Computed values

Calculations on clean NiAl(110) with adsorbed XeF2 (coverage 1.08 per nm², reacted: split into Xe (unbound) and 2 × F (on Al), 2 Xe-F bonds opened) with rev-vdW-DF2 yield a shortest bond length between an F atom of the adsorbate and an Al atom of the surface of 1.89 angstrom.
Calculations on atomic F adsorbed on a-Al2O3 with 7.2 OH nm⁻² (adsorbate surface density 0.90 × 10¹⁸ m⁻²) with r2SCAN+rVV10 (remark: one small patch, and a learned potential made the glass; the surface is metastable, as it has a lower form; a bond of the surface opens) yield a shortest bond length between an F atom of the adsorbate and an Al atom of the surface of 1.67 angstrom.
Calculations on CH3F adsorbed on Al-terminated Al3Ti(110) with rev-vdW-DF2 yield a closest F(ads)–Al(surf) contact of 2.33 angstrom, a max. C-H bond length (adsorbate) of 1.10 angstrom and a length of the C–F bond in the adsorbed state of 1.43 angstrom.